At the PBEsol level, Mn migration by the vacancy mechanism in Ta (Im-3m) (path: the lowest for long-range travel, on Ta's site, paired with a vacancy of Ta) (remark: this method missed its lab check) shows a migration barrier at a hydrostatic volumetric strain of -1.5% of 1.679 eV, a migration barrier at a hydrostatic volumetric strain of +1.5% of 1.549 eV, a migration energy at +2% biaxial strain in the (110) plane for the most favorable orientation of 1.471 eV, a minimum hopping barrier among orientations at ε = -1% under uniaxial stress σ ∥ [100] of 1.624 eV and a minimum hopping barrier among orientations at ε = +1% under uniaxial stress σ ∥ [100] of 1.601 eV.
At the r2SCAN level, an In atom (bonded to 5 O; to 6 O without the defect; 2.17 Å from the defect) at an O vacancy (charge +2; the missing O was bonded to 2 In, 1 Ga and 1 Zn; nearest metals Ga at 2.1 Å, In at 2.2 Å, In at 2.7 Å, Zn at 2.9 Å and Ga at 3.1 Å) in low-density a-InGaZnO₄ (ρ = 4.75 g/cm³) (remark: not checked against measurements; a learned potential made the glass; includes a lasting rearrangement of the glass; without the cell's charged background, about 0.2 eV higher per unit of positive charge; with the core hole its sign may differ) shows an initial-state In 1s core-level shift (CLS) from the mean In binding energy in the defect-free film of 0.98 eV and a change in the atom's initial-state In 1s binding energy on introducing the defect of 0.63 eV.
According to r2SCAN+rVV10//rev-vdW-DF2, CH₃C(N)NC(CH₂)CHO* → CH₃C(N)NC(CH₂)CO* + H* on Cu(111) (remark: not checked against measurements) has a reaction energy for separately adsorbed reactants and products of 0.47 eV.
At the ωB97M-V/SMD//B3LYP-D4 level, silicon oxidation by aqueous H₂O₂ in the cluster approximation (Si-Si bond of SiH₂(OH)-SiH(SiH₃)₂) (3 extra explicit H2O, [etchant] = 1 M, multistep oxidation pathway) (remark: this method missed its lab check) shows an electronic complexation energy (reactant complex minus separated reactants) of -36.5 kJ mol⁻¹, a ΔE_elec of TS1 (Si–O formation, H transfer) vs. separated reactants of 12.8 kJ mol⁻¹, an E_el(INT1, adduct) − E_el(separated reactants) of 8.5 kJ mol⁻¹, an E_el(TS2, 2 H transfers) − E_el(separated reactants) of 21.2 kJ mol⁻¹, an electronic energy of the adduct intermediate IM2 with respect to the separated reactants of -22.7 kJ mol⁻¹ and an electronic energy of the third transition state relative to the separated reactants (Si-O forms, Si-Si breaks, O-O breaks and H transfer) of 31.0 kJ/mol.
According to rev-vdW-DF2, the band of the Si-O stretch of OH bonded to Si (mixed with the bend of OH bonded to Si; one mode per cell) at the reacting site after the step O-H* + Si(nPr)Cl3 → O-Si(nPr)Cl2* + HCl on amorphous SiO2 with 4.1 OH per nm² (1.5 nm² cell) (remark: such values missed their lab check in r2SCAN+rVV10; one small patch, and a learned potential made the glass; the product may have lower forms) has a harmonic vibrational wavenumber ν̃ of 883 cm⁻¹.
According to r2SCAN, an O atom (bonded to 3 In; 3.35 Å from the defect) at an O vacancy holding one H (charge -1; as H on metal; the missing O was bonded to 4 In; nearest metals In at 1.9 Å, In at 2.1 Å, In at 2.3 Å, In at 2.6 Å and Zn at 3.1 Å) in amorphous In-Zn oxide (In:Zn = 1:1) (remark: not checked against measurements; a learned potential made the glass; it may ionize in a larger cell; metals trap two of the electrons, and in HSE06 such forms are almost never as stable as charge +1; without the cell's charged background, about 0.2 eV higher per unit of positive charge; with the core hole its sign may differ) has an initial-state O 1s core-level shift (CLS) from the mean O binding energy in the defect-free film of -0.17 eV and a change in the atom's initial-state O 1s binding energy on introducing the defect of -0.12 eV.
According to HSE06 on r2SCAN geometries, a Zn atom (neighbours O at 1.85, 1.95 and 2.01 Å; nearest metal Zn at 3.03 Å; 3.72 Å from the defect) at an O vacancy holding one H (charge 0; as H on metal; the missing O was bonded to 3 In and 1 Zn; nearest metals In at 2.0 Å, In at 2.1 Å, Zn at 2.4 Å, Zn at 3.2 Å and Zn at 3.2 Å) in In-Ga-Zn oxide (amorphous, 2:1:3 metal atomic ratio) (remark: not checked against measurements; a learned potential made the glass; it may ionize in a larger cell; the isotropic part lacks core polarization; this form is never the stable one in HSE06) has an isotropic value of the ⁶⁷Zn hyperfine A tensor of 138 MHz, a ⁶⁷Zn hyperfine principal value (smallest in magnitude) of 129 MHz, a principal ⁶⁷Zn HFCC (middle in magnitude) of 133 MHz and a largest-magnitude principal value of the ⁶⁷Zn hyperfine tensor of 152 MHz.
According to optB88-vdW//r2SCAN+rVV10, the reaction Ru(tmm)(CO)3 → Ru(tmm)(CO)2* + CO* (Ru(tmm)(CO)3 = tricarbonyl(trimethylenemethane)ruthenium) at a full inhibitor layer of benzotriazole (bound by benzotriazole → C6H5N3*; 1.9 per nm²) on clean Ru(0001) (1.57 nm² supercell) (remark: not checked against measurements; the inhibitors move aside, over an unknown barrier) has an adsorbed-product state energy with respect to the isolated reactants of -2.37 eV.
At the r2SCAN level, a V_O center in monoclinic hafnium oxide (q = +2, 3-fold coordinated O site, host O–Hf bond lengths 2.04–2.14 Å) shows a Hf Bader charge (one atom, 4.2 Å from the defect center) of 2.65 e and an O Bader charge (one atom, 4.3 Å from the defect center) of -1.33 e.
At the B2GP-PLYP-D3(BJ)//ωB97X-D3(BJ) level, the gas-phase dissociative electron attachment e⁻ + Mo(NtBu) → Mo + NtBu⁻ (remark: not checked against measurements; a ground state's spin is unsure; spin-contaminated) shows a thermochemical onset at 0 K of 3.49 eV.
At the RPBE on rescaled r2SCAN geometries level, a freestanding nanowire (growth direction [001], diameter 1.35 nm) of copper dialuminide (CuAl₂) (I4/mcm, No. 140) (longitudinal transport at 300 K, one 48-atom Al₃₂Cu₁₆ unit per period) (remark: not checked against measurements; partly reconstructed from the ideal cut) shows a ballistic Landauer conductance at μ − E_F = -0.2 eV of 7.19 G₀, a ballistic Landauer conductance at μ − E_F = -0.1 eV of 7.72 G₀, a ballistic Landauer conductance at μ − E_F = +0.1 eV of 8.37 G₀ and a ballistic Landauer conductance at μ − E_F = +0.2 eV of 7.08 G₀.
At the rev-vdW-DF2 level, PtO adsorbed on Pt(111) (remark: this method missed its lab check on binding energies) shows a Gibbs free energy change on adsorption (harmonic) at 200 °C and 10 Pa of -2.80 eV, a Gibbs free energy change on adsorption (harmonic) at 300 °C and 10 Pa of -2.55 eV and a Gibbs free energy change on adsorption (harmonic) at 400 °C and 10 Pa of -2.29 eV.
At the a mean-field microkinetic model on rev-vdW-DF2 (worse than guessing on published processes) level, the AB-type thermal ALD process for Ir on Ir(211) (A = Ir(C2H4)2Cp, B = H₂) (doses: 10 Pa for 2 s then 100 Pa for 10 s, with 5 s purges) (remark: this model missed its lab check; every site acts as a step edge in the model; the precursor already loosens a ligand as it lands; the model has no sink for the precursor's carbon, so any that stays limits growth; by-products leave only because the model's crowding weakens their binding; self-limited growth) shows a net number of Ir atoms deposited per unit area per cycle at 300 °C of 3.7 atoms/nm² and a net number of Ir atoms deposited per unit area per cycle at 400 °C of 2.1 atoms/nm².
According to B2GP-PLYP-D3(BJ)//ωB97X-D3(BJ), the gas-phase dissociative ionization e⁻ + Cu(OH)2 → Cu(OH)⁺ + OH + 2 e⁻ (remark: not checked against measurements) has a thermochemical onset at 0 K of 11.73 eV.
According to LDA, wurtzite AlN with 4.17% Ga and 4.17% Lu on the cation sublattice (fully relaxed Al₄₄Ga₂Lu₂N₄₈ supercell, one special quasi-random structure) (remark: not checked against measurements) has a unit-cell parameter a of 3.116 Å and a c-axis lattice parameter of 4.975 Å.
According to r2SCAN+rVV10, an inhibitor layer of 1,3-diisopropylimidazol-2-ylidene (bound by IiPr → C9H15N2* + ½ H2) on bare Mo(110) (1.54 nm² cell) (remark: this method missed its lab check on layers' densities and losses) has a θ_sat, until sites run out or further molecules gain over 2.0 eV less than the first of 2.0 molecules per nm².